MoS2, In substituting for Mo in a sheet, 1 in 12 by HSE06 (remark: doubtful: the step to a band edge, which was taken from another method's bands, may not hold here) → EA 5.11 eV
Al₂Ni₃Ti in P-3m1, no. 164 by MEAM (force field) → lowest zone-centre optic mode frequency (negative when imaginary) 157.2 cm^-1
ordered Al₀.₅Ga₀.₅As in Cm, no. 8 by MACE-MPA-0 (machine-learned potential) → E_form -0.42 eV atom⁻¹
BiHg₂K₂Sb in P-6m2, no. 187, Cd_Hg defect (next to 3 Sb), 1-in-8 replacement by PBEsol → lattice parameter along the a axis 4.882 Å, c lattice constant 10.21 Å, average of the 3 shortest interatomic distances from the doping site 2.811 Å, relative variation of the volume per atom 0.138 %
AlGaNP in R3m, no. 160 by MACE-MPA-0 (machine-learned potential) → E_form -0.56 eV atom⁻¹
sodium chromium disulfide (NaCrS₂) in P-3m1, no. 164, (11-20) surface plane, 7.0 Å thick film by LDA → highest spin moment of any atom 2.854 Bohr magnetons
ordered Ga₀.₅Al₀.₅ in R-3m, no. 166, (10-10) surface plane, 10.1 Å thick film by PBE (remark: doubtful) → electronic density of states near the Fermi level (within about 0.2 eV) 0.349 states/eV per atom
SnNaN in P6₃mc, no. 186, (11-20) surface plane, 10.0 Å thick film by PBEsol → EA 2.76 eV
NiFeB₂ in Pmc2₁, no. 26, (0 1 0) surface plane, 7.8 Å thick film by PET-OMat-S (machine-learned potential) → surface formation energy 2.32 J m⁻²
PbHgS2 in R3m, (11-20) surface, 8.2 Å film by PBEsol → surface formation energy 0.23 J m⁻²
ε-GaTe in P-6m2, P substituting for Te (site 1 of 2), 1 in 16 by rev-vdW-DF2 (remark: doubtful) → substitution energy 0.59 eV
CdTiCl6, sheet by PBEsol → ionization energy 7.77 eV